First-principles data

Task: estimate the rev-vdW-DF2 result for (CH3)2NNH2 on ethylbenzene-modified Mo(110) (1.7 ethylbenzene molecules nm⁻²) (1.75 nm² cell, PhEt: ethylbenzene) (remark: the search may have missed a lower arrangement of the layer).
Answer: shortest adsorbate-to-substrate N–Mo bond distance 2.29 angstrom, length of the longest C-N bond within the adsorbed species 1.48 angstrom and internal N-N bond length of the adsorbate 1.47 angstrom